Computed values

Formula  Space group  Case  Functional  Remark  Largest on-site spin moment [μ_B]
Ac2O3 (actinium oxide)  P-3m1, No. 164  N_{O} center (6-fold site), 1 out of 27  DFT-r2SCAN  doubtful: two programs disagree under PBEsol  0.856
CaV2O5 (calcium vanadium oxide)  Pmmn, No. 59  -  SOGGA11  -  0.901
Rb2RuCl5Br  I4mm, No. 107  -  DFT-r2SCAN  -  1.433
H2FePO5  C2/c, No. 15  -  DFT-PBEsol  not the ground state  3.904
KNaRu2O6 (potassium sodium ruthenium oxide)  C2/c, No. 15  -  DFT-PBEsol  not the ground state  0.452
CdCoOS  -  (100) film, about 11 Å thick (on the ordered crystal's own axes), with Ca for the outermost Cd  DFT-HSE06  doubtful: the cells may differ in a second way, such as a distortion that only some of them made, so their differences needn't come from the stated change  2.520
Cs2CuMnCl6 (cesium copper manganese chloride)  I4/mmm, No. 139  (100) face, 3.6 Å thick film  DFT-HSE06  -  3.847